Calculated properties

Zn2MoO4(TeO3) [P21], O vacancy, site 2a at 0.25 0.99 0.05 by HSE06 => trap level E_t − E_v (0/2+) 2.84 eV, trap depth E_c − E_t (0/2+) 1.96 eV
WMoS4 [P-6m2], W vacancy by HSE06 => trap level E_t − E_v (1-/0) 0.42 eV, trap depth E_c − E_t (1-/0) 0.94 eV, trap level E_t − E_v (2-/1-) 1.09 eV, trap depth E_c − E_t (2-/1-) 0.28 eV
cubic Sc2O3, Mg–Al complex (Mg_Sc–Al_Sc) by PBE0 => trap level E_t − E_v (1-/0) 1.33 eV
tetragonal ordered CdTe0.2S0.8 [No. 119], substitutional Cr on the Cd site, site 2a at 0 0 0 by HSE06 => trap level E_t − E_v (0/1+) 0.09 eV, trap depth E_c − E_t (0/1+) 1.29 eV
orthorhombic Si2(CN2)N2 [No. 41], substitutional Ru on the C site by HSE06 => trap level E_t − E_v (0/1+) 2.23 eV, trap depth E_c − E_t (0/1+) 3.57 eV, trap level E_t − E_v (1-/0) 2.54 eV, trap depth E_c − E_t (1-/0) 3.25 eV, trap level E_t − E_v (2-/1-) 4.31 eV, trap depth E_c − E_t (2-/1-) 1.48 eV
monoclinic BaSi2O5, substitutional Cr on the Si site, site 8f at 0.07 0.11 0.77 by HSE06 => trap level E_t − E_v (1+/2+) 0.14 eV, trap depth E_c − E_t (1+/2+) 6.43 eV, trap level E_t − E_v (0/1+) 1.63 eV, trap depth E_c − E_t (0/1+) 4.95 eV, trap level E_t − E_v (1-/0) 4.07 eV, trap depth E_c − E_t (1-/0) 2.50 eV
beta-Si3N4 [No. 176], Ge–C complex (Ge_Si–C_Si) by HSE06 (remark: the host may rearrange around C_Si–Ge_Si(-4); some electrons of C_Si–Ge_Si(-4) may be the host's own; C_Si–Ge_Si(-4) may not be converged) => trap level E_t − E_v (4-/2-) 5.12 eV, trap depth E_c − E_t (4-/2-) 0.65 eV
monoclinic BiSb3Se6 [No. 11], vacant Bi site by HSE06 => trap level E_t − E_v (3-/1+) 0.14 eV, trap depth E_c − E_t (3-/1+) 0.69 eV
2H-MoS2 [P63/mmc], P on S's site next to Ti on Mo's site by r2SCAN (remark: P_S–Ti_Mo(-3) may not be converged) => trap level E_t − E_v (3-/2-) 0.97 eV
tetragonal Ga2TeS2 [No. 109], H interstitial by DD-RSH-CAM => trap level E_t − E_v (1-/1+) 2.13 eV, trap depth E_c − E_t (1-/1+) 1.36 eV
monoclinic Bi(HSeO3)(SeO3) [No. 9], H self-interstitial by r²SCAN+rVV10 with HSE06 band edges => trap level E_t − E_v (1-/1+) 2.85 eV, trap depth E_c − E_t (1-/1+) 2.03 eV
stannite Cu2ZnGeSe4 [No. 121], H interstitial by r²SCAN with HSE06 band edges => trap level E_t − E_v (0/1+) 0.80 eV, trap depth E_c − E_t (0/1+) 0.01 eV
orthorhombic BeGeN2 [No. 33], Ge-on-N antisite defect, site 4a at 0.09 0.63 0.39 by DD-RSH-CAM (remark: further charges may be stable) => trap level E_t − E_v (2+/3+) 1.31 eV, trap depth E_c − E_t (2+/3+) 4.36 eV, trap level E_t − E_v (1+/2+) 1.40 eV, trap depth E_c − E_t (1+/2+) 4.27 eV, trap level E_t − E_v (0/1+) 2.27 eV, trap depth E_c − E_t (0/1+) 3.40 eV
orthorhombic Ag2CdSnSe2S2 [No. 42], substitutional F on the S site by r²SCAN+rVV10 with HSE06 band edges => trap level E_t − E_v (1-/1+) 0.70 eV, trap depth E_c − E_t (1-/1+) 0.20 eV
thortveitite-type In2Si2O7, Si-on-In antisite defect by DD-RSH-CAM (remark: further charges may be stable) => trap level E_t − E_v (0/1+) 6.04 eV, trap depth E_c − E_t (0/1+) 0.48 eV, trap level E_t − E_v (1-/0) 6.12 eV, trap depth E_c − E_t (1-/0) 0.40 eV
monoclinic Cu2CdSiSe2S2 [No. 5], substitutional N on the Se site by r²SCAN with HSE06 band edges (remark: further charges may be stable) => trap level E_t − E_v (1-/0) 0.45 eV, trap depth E_c − E_t (1-/0) 1.41 eV
triclinic Cu2ZnSnSeS3 [No. 1], substitutional Al on the Sn site by HSE06 => trap level E_t − E_v (1-/0) 0.06 eV, trap depth E_c − E_t (1-/0) 1.10 eV
rock-salt RbH [Fm-3m], Dy on Rb's site by r²SCAN+rVV10 with HSE06 band edges (remark: further charges may be stable; 4f levels left out) => trap level E_t − E_v (1+/2+) 2.67 eV, trap depth E_c − E_t (1+/2+) 1.23 eV, trap level E_t − E_v (0/1+) 3.60 eV, trap depth E_c − E_t (0/1+) 0.30 eV
trigonal LiInMo3O8 [No. 156], substitutional Sn on the In site by DD-RSH-CAM (remark: further charges may be stable) => trap level E_t − E_v (0/1+) 2.43 eV, trap depth E_c − E_t (0/1+) 0.71 eV
tetragonal K2SeBr6 [No. 128], Br self-interstitial by r²SCAN+rVV10 with HSE06 band edges => trap level E_t − E_v (0/1+) 1.57 eV, trap depth E_c − E_t (0/1+) 0.91 eV, trap level E_t − E_v (1-/0) 2.00 eV, trap depth E_c − E_t (1-/0) 0.47 eV
alpha-quartz SiO2, vacant Si site by r2SCAN (remark: v_Si(-3) may not be converged; v_Si(-4) may not be converged) => trap level E_t − E_v (4-/3-) 4.71 eV
tetragonal Ba2InO3F [No. 129], vacant O site, site 4f at 0.75 0.25 0.26 by HSE06 (remark: further charges may be stable) => trap level E_t − E_v (1+/2+) 1.91 eV, trap depth E_c − E_t (1+/2+) 1.71 eV, trap level E_t − E_v (0/1+) 2.07 eV, trap depth E_c − E_t (0/1+) 1.55 eV
monoclinic RuPS [No. 14], substitutional Cl on the S site by r²SCAN with HSE06 band edges => trap level E_t − E_v (0/1+) 0.78 eV, trap depth E_c − E_t (0/1+) 0.45 eV, trap level E_t − E_v (1-/0) 1.10 eV, trap depth E_c − E_t (1-/0) 0.14 eV
orthorhombic Nb2Pd3Se8 [No. 55], vacant Nb site by HSE06 => trap level E_t − E_v (0/1+) 0.57 eV, trap depth E_c − E_t (0/1+) 0.43 eV, trap level E_t − E_v (1-/0) 0.75 eV, trap depth E_c − E_t (1-/0) 0.25 eV